Computed values

Formula  Case  Theory  Remark  Isotropic hfcc a(³¹P) [MHz]  Dipolar ³¹P hyperfine coupling T (A∥ = A_iso + 2T) [MHz]
zinc-blende gallium phosphide  Ga_P center, charge 0, spin 1, about C3v symmetry, nucleus: P with 4 Ga at 2.33 to 2.36 Å, 4.0 Å from the atom with the most spin, mean of 3 alike  HSE  the ground state is unsure; the isotropic part lacks core polarization  6.27  4.44